First-principles data

r²SCAN predicts that Cd on Al's site in α-Al2O3 (R-3c) (net spin 1 μB at charge 0 and 0 μB at charge -1) has a mass-weighted displacement ΔQ between the charge states (0/-1) of 1.63 amu^½ Å and a largest displacement of an atom between the charge states (0/-1) of 0.13 Å.